Computed values

According to HSE06+SOC, holes in Bi2GeO5 in No. 36 has a thermoelectric power (TEP) at 300 K with doping of 1e+18 per cubic centimetre of 633 μV K⁻¹, a thermoelectric power (TEP) at 300 K with doping of 1e+19 per cubic centimetre of 436 μV K⁻¹, a thermoelectric power (TEP) at 300 K with doping of 1e+20 per cubic centimetre of 245 μV K⁻¹ and a thermoelectric power (TEP) at 300 K with doping of 1e+21 per cubic centimetre of 104 μV K⁻¹. According to r2SCAN+SOC, holes in cesium hydroselenate in No. 14 (remark: The holes are so heavy that they may hop rather than move in bands, which the calculation assumes) has a thermoelectric power (TEP) at 300 K with doping of 1e+18 per cubic centimetre of 782 μV K⁻¹, a thermoelectric power (TEP) at 300 K with doping of 1e+19 per cubic centimetre of 583 μV K⁻¹, a thermoelectric power (TEP) at 300 K with doping of 1e+20 per cubic centimetre of 385 μV K⁻¹ and a thermoelectric power (TEP) at 300 K with doping of 1e+21 per cubic centimetre of 189 μV K⁻¹. According to r2SCAN+SOC, electrons in AuF in P21/m (remark: The undoped crystal's own electrons and holes change the coefficient by 10 μV/K or more up to 10²⁰ per cm³ at 300 K, up to 10²¹ at 600 K and up to 10²¹ at 900 K, and the second set's often at heavier doping and lower temperature too. Those values, of which some even have their sign reversed, hang on the overlap, and on giving electrons and holes the same relaxation time. r2SCAN can close a real gap. HSE06 gives these bands a gap of 0.23 eV) has a thermoelectric power (TEP) at 300 K with doping of 1e+18 per cubic centimetre of 11 μV K⁻¹, a thermoelectric power (TEP) at 300 K with doping of 1e+19 per cubic centimetre of 8 μV K⁻¹, a thermoelectric power (TEP) at 300 K with doping of 1e+20 per cubic centimetre of -20 μV K⁻¹ and a thermoelectric power (TEP) at 300 K with doping of 1e+21 per cubic centimetre of -62 μV K⁻¹. At the HSE06+SOC level, holes in ZnGaAlO4 in No. 74 shows a thermoelectric power (TEP) at 300 K with doping of 1e+18 per cubic centimetre of 758 μV K⁻¹, a thermoelectric power (TEP) at 300 K with doping of 1e+19 per cubic centimetre of 560 μV K⁻¹, a thermoelectric power (TEP) at 300 K with doping of 1e+20 per cubic centimetre of 366 μV K⁻¹ and a thermoelectric power (TEP) at 300 K with doping of 1e+21 per cubic centimetre of 192 μV K⁻¹. According to r2SCAN+SOC, electrons in CsLaCdTe3 in Cmcm has a thermoelectric power (TEP) at 300 K with doping of 1e+18 per cubic centimetre of -511 μV K⁻¹, a thermoelectric power (TEP) at 300 K with doping of 1e+19 per cubic centimetre of -316 μV K⁻¹, a thermoelectric power (TEP) at 300 K with doping of 1e+20 per cubic centimetre of -136 μV K⁻¹ and a thermoelectric power (TEP) at 300 K with doping of 1e+21 per cubic centimetre of -36 μV K⁻¹. According to HSE06+SOC, holes in CaZnSn in No. 194 has a thermoelectric power (TEP) at 300 K with doping of 1e+18 per cubic centimetre of -34 μV K⁻¹, a thermoelectric power (TEP) at 300 K with doping of 1e+19 per cubic centimetre of -33 μV K⁻¹, a thermoelectric power (TEP) at 300 K with doping of 1e+20 per cubic centimetre of -22 μV K⁻¹ and a thermoelectric power (TEP) at 300 K with doping of 1e+21 per cubic centimetre of 25 μV K⁻¹. At the HSE06+SOC level, electrons in NaAuSe2 in No. 14 shows a thermoelectric power (TEP) at 300 K with doping of 1e+18 per cubic centimetre of -627 μV K⁻¹, a thermoelectric power (TEP) at 300 K with doping of 1e+19 per cubic centimetre of -429 μV K⁻¹, a thermoelectric power (TEP) at 300 K with doping of 1e+20 per cubic centimetre of -240 μV K⁻¹ and a thermoelectric power (TEP) at 300 K with doping of 1e+21 per cubic centimetre of -83 μV K⁻¹. According to HSE06+SOC, electrons in AgCd2GaS4 in No. 31 has a thermoelectric power (TEP) at 300 K with doping of 1e+18 per cubic centimetre of -278 μV K⁻¹, a thermoelectric power (TEP) at 300 K with doping of 1e+19 per cubic centimetre of -110 μV K⁻¹ and a thermoelectric power (TEP) at 300 K with doping of 1e+20 per cubic centimetre of -29 μV K⁻¹. According to r2SCAN+SOC, holes in Cu2C3S3 in P-1 (remark: The undoped crystal's own electrons and holes change the coefficient by 10 μV/K or more up to 10²¹ per cm³ at 300 K, up to 10²¹ at 600 K and up to 10²¹ at 900 K, and the second set's often at heavier doping and lower temperature too. Those values, of which some even have their sign reversed, hang on the overlap, and on giving electrons and holes the same relaxation time. r2SCAN can close a real gap. HSE06 gives these bands no gap) has a thermoelectric power (TEP) at 300 K with doping of 1e+18 per cubic centimetre of -21 μV K⁻¹, a thermoelectric power (TEP) at 300 K with doping of 1e+19 per cubic centimetre of -21 μV K⁻¹, a thermoelectric power (TEP) at 300 K with doping of 1e+20 per cubic centimetre of -22 μV K⁻¹ and a thermoelectric power (TEP) at 300 K with doping of 1e+21 per cubic centimetre of -13 μV K⁻¹. According to HSE06+SOC, holes in calcium indium oxide in No. 227 has a thermoelectric power (TEP) at 300 K with doping of 1e+18 per cubic centimetre of 802 μV K⁻¹, a thermoelectric power (TEP) at 300 K with doping of 1e+19 per cubic centimetre of 604 μV K⁻¹, a thermoelectric power (TEP) at 300 K with doping of 1e+20 per cubic centimetre of 408 μV K⁻¹ and a thermoelectric power (TEP) at 300 K with doping of 1e+21 per cubic centimetre of 221 μV K⁻¹. According to r2SCAN+SOC, electrons in AlSiP in No. 156 has a thermoelectric power (TEP) at 300 K with doping of 1e+18 per cubic centimetre of -497 μV K⁻¹, a thermoelectric power (TEP) at 300 K with doping of 1e+19 per cubic centimetre of -301 μV K⁻¹, a thermoelectric power (TEP) at 300 K with doping of 1e+20 per cubic centimetre of -126 μV K⁻¹ and a thermoelectric power (TEP) at 300 K with doping of 1e+21 per cubic centimetre of -41 μV K⁻¹. According to r2SCAN+SOC, electrons in BaCaTe2 in No. 166 has a thermoelectric power (TEP) at 300 K with doping of 1e+18 per cubic centimetre of -488 μV K⁻¹, a thermoelectric power (TEP) at 300 K with doping of 1e+19 per cubic centimetre of -293 μV K⁻¹, a thermoelectric power (TEP) at 300 K with doping of 1e+20 per cubic centimetre of -120 μV K⁻¹ and a thermoelectric power (TEP) at 300 K with doping of 1e+21 per cubic centimetre of -30 μV K⁻¹. According to HSE06+SOC, electrons in KLiO in No. 64 has a thermoelectric power (TEP) at 300 K with doping of 1e+18 per cubic centimetre of -395 μV K⁻¹, a thermoelectric power (TEP) at 300 K with doping of 1e+19 per cubic centimetre of -205 μV K⁻¹ and a thermoelectric power (TEP) at 300 K with doping of 1e+20 per cubic centimetre of -65 μV K⁻¹. According to HSE06+SOC, holes in Mg4ZrN4 in No. 2 has a thermoelectric power (TEP) at 300 K with doping of 1e+18 per cubic centimetre of 657 μV K⁻¹, a thermoelectric power (TEP) at 300 K with doping of 1e+19 per cubic centimetre of 459 μV K⁻¹, a thermoelectric power (TEP) at 300 K with doping of 1e+20 per cubic centimetre of 265 μV K⁻¹ and a thermoelectric power (TEP) at 300 K with doping of 1e+21 per cubic centimetre of 103 μV K⁻¹. At the r2SCAN+SOC level, electrons in rock-salt YN in Fm-3m (remark: The undoped crystal's own electrons and holes change the coefficient by 10 μV/K or more up to 10¹⁸ per cm³ at 600 K and up to 10¹⁹ at 900 K, and the second set's often at heavier doping and lower temperature too. Those values hang on the gap, and on giving electrons and holes the same relaxation time. r2SCAN usually makes a gap too narrow. HSE06 gives these bands a gap of 1.07 eV) shows a thermoelectric power (TEP) at 300 K with doping of 1e+18 per cubic centimetre of -435 μV K⁻¹, a thermoelectric power (TEP) at 300 K with doping of 1e+19 per cubic centimetre of -243 μV K⁻¹, a thermoelectric power (TEP) at 300 K with doping of 1e+20 per cubic centimetre of -86 μV K⁻¹ and a thermoelectric power (TEP) at 300 K with doping of 1e+21 per cubic centimetre of -22 μV K⁻¹. At the r2SCAN+SOC level, electrons in AgGe2BO6 in No. 15 shows a thermoelectric power (TEP) at 300 K with doping of 1e+18 per cubic centimetre of -375 μV K⁻¹, a thermoelectric power (TEP) at 300 K with doping of 1e+19 per cubic centimetre of -187 μV K⁻¹ and a thermoelectric power (TEP) at 300 K with doping of 1e+20 per cubic centimetre of -56 μV K⁻¹.